DFT results

r²SCAN+rVV10 run on Zr2SiSb3 in P4/nmm finished: width of the hyperbolic range of photon energy = 0.00 eV, chroma C* = 3, lightness L* = 79, redness a* = -1, yellowness b* = 3, least plasma energy over polarisations = 1.26 eV